Simulation summary

crystal; symmetry; case; functional; remark; result; expt.
trigonal LaYGa2In2; P-3m1; -; PET-OMAD-S (machine-learned potential); -; cell volume per atom 24 Å^3/atom; -
cubic NiGaSn; F-43m; -; MS-B86bl; -; computed electronic band gap 0.0 eV; -
double perovskite Ba2LuBiO6; -; -; r2SCAN meta-GGA; -; cell volume per atom 16 Å^3/atom; -
hexagonal Sc2AsSe; P6_3/mmc; -; PET-OMat-S (machine-learned potential); -; cell volume per atom 21 Å^3/atom; -
orthorhombic LaYPtCu; Amm2; -; HSE06 hybrid DFT; -; E_form -0.8 eV per atom; -
orthorhombic Cd4BeSe2Te3; Imm2; -; r2SCAN meta-GGA; -; cell volume per atom 30 Å^3/atom; -
GaAl2P3; Immm; on the lattice of GaAl2As3; r2SCAN meta-GGA; -; "average nearest-neighbour interatomic distance 2.605 angstrom; average distance from the P site to its 6 nearest neighbors 2.646 angstrom"; -
Cu2P; Fm-3m; -; DFT (PBEsol); -; cell volume per atom 13 Å^3/atom; -
rhombohedral HgMnSe2; R3m; -; r²SCAN+rVV10; not the ground state; "density of states within about 0.2 eV of the Fermi energy 0.027 states/eV per atom; spin polarization near the Fermi level 84.02 %; maximum spin magnetic moment on a single atom 4.521 μ_B"; -
monoclinic BaSnS2; Pm; -; PBEsol+D3; -; E_form -1.6 eV per atom; -
SnGe12Si3; P3m1; -; GFN1-xTB (tight binding); -; softest optical mode frequency at q = 0 (negative if unstable) 24.33 cm-1; -
monoclinic Sr2LuSbO6; C2/m; -; AM05; -; computed electronic band gap 3.1 eV; -
rhombohedral Ba2PI; R3m; -; r2SCAN meta-GGA; without LO-TO splitting; highest phonon wavenumber at q = 0 (without LO–TO splitting) 219 cm-1; -
monoclinic ZrSe2Br2; C2/m; -; DD-RSH-CAM+SOC; -; computed electronic band gap 2.5 eV; -
orthorhombic KSrI3; Cmcm; external pressure of 2 GPa; TASK; -; computed electronic band gap 5.4 eV; -
4H-zinc(II) sulfide; -; external pressure of 7.5 GPa; r2SCAN meta-GGA; -; "length of lattice vector a 3.703 angstrom; unit cell dimension c 12.16 angstrom; density 4.482 g cm⁻³; average nearest-neighbour interatomic distance 2.270 angstrom; d_min(S–first shell) 2.268 angstrom; maximum distance from S to its first-shell neighbors 2.273 angstrom"; "ZnS (4H, P63mc) at ambient pressure: a = 3.82, c = 12.48 Å; ZnS (hexagonal, P63mc) at ambient pressure: density = 4.09 g/cm³"